With r²SCAN+rVV10, we obtain for the etch step *TaF3 + *F → TaF4(g) (the Ta is an adatom, and takes F from the terrace) on Ta(110) with 0.8 F/nm² on the terrace (1.23 nm² surface cell) a Ta-F distance at the transition state (a bond that the reaction forms) of 2.54 Å, a Ta-F distance at the transition state (a bond that the reaction breaks, shorter of two) of 2.31 Å, a Ta-F distance at the transition state (a bond that the reaction breaks, longer of two) of 4.02 Å and a lower bound on the transition state's imaginary frequency of 140 cm-1.